* sapphire (aluminium oxide), molybdenum interstitial (Mo_i), charge +1, spin 1/2, about Ci symmetry, nucleus: Mo with 6 O at 2.12 to 2.14 Å and 2 Al at 2.26 Å, part of the defect and with the most spin: r2SCAN on HSE06 geometries (remark: transition-metal guests' couplings missed their lab check; the orbital term is left out, and may be large) A_iso(⁹⁵Mo) 107 MHz, anisotropic ⁹⁵Mo hyperfine constant b (A∥ = a + 2b) -20.4 MHz
* tetragonal strontium titanium oxide [I4/mcm], molybdenum-for-titanium substitution (MoTi), charge 0, spin 1, about C4h symmetry, nucleus: Mo with 6 O at 1.96 to 2.02 Å, part of the defect and with the most spin: DD-PBE0 on HSE06 geometries (remark: transition-metal guests' couplings missed their lab check; some of the distortion may be the host's own; the orbital term is left out, and may be large) A_iso(⁹⁵Mo) 71.5 MHz, anisotropic ⁹⁵Mo hyperfine constant b (A∥ = a + 2b) -13.4 MHz
* bixbyite indium sesquioxide, molybdenum-for-indium substitution (MoIn), charge +2, spin 1/2, on the In site with 6 O at a mean 2.19 Å, about C2 symmetry, nucleus: Mo with 6 O at 1.87 to 2.19 Å, part of the defect and with the most spin: HSE06 (remark: transition-metal guests' couplings missed their lab check; the orbital term is left out, and may be large) A_iso(⁹⁵Mo) 91.8 MHz, anisotropic ⁹⁵Mo hyperfine constant b (A∥ = a + 2b) 34.7 MHz
* diamond (carbon), molybdenum on a lattice site (MoC), charge +1, spin 1/2, about C2v symmetry, nucleus: Mo with 12 C at 1.85 to 2.57 Å, part of the defect and with the most spin: PBEsol on HSE06 geometries (remark: transition-metal guests' couplings missed their lab check; the orbital term is left out, and may be large) A_iso(⁹⁵Mo) 37.3 MHz, anisotropic ⁹⁵Mo hyperfine constant b (A∥ = a + 2b) 28.4 MHz
* 3C-carborundum, molybdenum-for-silicon substitution (MoSi), 3C polytype, charge 0, spin 1, about Td symmetry, nucleus: Mo with 4 C at 2.03 Å, part of the defect and with the most spin: HSE06 (remark: transition-metal guests' couplings missed their lab check; the orbital term is left out, and may be large) A_iso(⁹⁵Mo) 55.2 MHz, anisotropic ⁹⁵Mo hyperfine constant b (A∥ = a + 2b) 0.00 MHz